DFT results

When In3Ga2N4As (R3m) (+0.75% uniaxial strain along [0001]) is calculated with LDA, the computed band gap is 0.0 eV.
When tetragonal AgAuGa2Se4 (#82) is calculated with r²SCAN+rVV10, the computed band gap is 0.2 eV.